DFT results

compound, space group, case, method, calculated energy band gap [eV]
La2CF2, R-3m, -, HSE06+D3(BJ), 1.47
Mo1 Si4 W1, P4/nmm, -, PBEsol+DMFT, 0.00
Hf5S2Se6Te2, P3m1, -1.2% biaxial strain in the (0001) plane, rev-vdW-DF2, 0.00
Ba1 O6 Rh1 Sc1, P-31c, -, DFT (r2SCAN), 0.00
Hf5AlRh4, P4/mmm, at 1.5 GPa, DFT (r2SCAN), 0.00
Al4 Ir1 Ni2 Pt1, I4mm, +1.5% uniaxial strain along [110], DFT (r2SCAN), 0.00
Ag2 Co1 Cu1, P4/mmm, on the lattice of CoPt2Cu, DFT-PBEsol, 0.00
C3H6N8, P-1, at 2 GPa, r²SCAN+D3(BJ)-ATM, 4.28
Lu1 Ni1 Pb1, P63mc, -, DFT (LDA), 0.00
As2 Ni1 Sr1 W1, I-4m2, -, hybrid DFT (HSE06), 0.00
Hg3 Pb1 Te4, I-42m, -, PBE0, 1.46
Sn3NbN, Pm-3m, -, hybrid DFT (HSE06), 0.00
L12 Pt3Al, -, +1% biaxial strain in the (111) plane, LAK, 0.00
Cd4 Se3 Te1, R3m, -, EV93, 0.70
C1 Si7, Pm, at 2.5 GPa, DFT (r2SCAN), 0.00
Ir1 La3 Ni2 Pb3, P-62m, -2.25% biaxial strain in the (0001) plane, PBEsol+DMFT, 0.00